Calculated properties

clean α-Al₂O₃(0001) surface, surface Al atom (bonded to 5 O; 1.5 Å below the adsorbate-free surface's top heavy atom) beside intact adsorbed hexafluoroacetylacetone (enol), adsorption density 0.73 nm⁻²; HSE06 ΔSCF on r2SCAN+rVV10 geometries (remark: its lab check passed, but had no case like this; at best metastable, as a reacted form is lower; a bond of the surface opens); Al 2p3/2 CLS relative to the substrate component 0.31 eV
pristine RuAl(110), surface Al atom (bonded to 6 Ru and 2 Al, and to Nb of the adsorbate; 0.3 Å below the adsorbate-free surface's top heavy atom) beside intact adsorbed NbCl5, adsorption density 1.00 nm⁻²; PBEsol ΔSCF on r2SCAN+rVV10 geometries (remark: its lab check passed, but had no case like this; at best metastable, as a reacted form is lower); Al 2p3/2 CLS relative to the substrate component -0.23 eV
α-cristobalite SiO2(101) with 4.9 single silanols per nm², Al atom (bonded to 3 O, and to O of the surface) of intact adsorbed Al(OMe)3, coverage 0.61 per nm²; r2SCAN ΔSCF on r2SCAN+rVV10 geometries (remark: not checked against measurements); core-level Al 2p3/2 binding-energy shift (relative to Al bonded to 3 O in gaseous Al(OMe)3) -0.58 eV; initial-state part of the Al 2p3/2 shift (relative to Al bonded to 3 O in gaseous Al(OMe)3) 0.14 eV; final-state (screening) part of the Al 2p3/2 shift (relative to Al bonded to 3 O in gaseous Al(OMe)3) -0.72 eV
clean Si(100)-p(2×2) with buckled dimers, Al atom (bonded to 3 C, and to Si of the surface) of intact adsorbed AlEt3, adsorption density 0.85 nm⁻²; r2SCAN ΔSCF on r2SCAN+rVV10 geometries (remark: not checked against measurements; at best metastable, as a reacted form is lower); Al 2p3/2 core-electron binding energy shift (ΔCEBE) from Al attached to 3 C in gaseous Al(C2H5)3 -2.31 eV; initial-state part of the Al 2p3/2 shift (relative to Al bonded to 3 C in gaseous AlEt3) -0.07 eV; final-state (screening) part of the Al 2p3/2 shift (relative to Al bonded to 3 C in gaseous AlEt3) -2.24 eV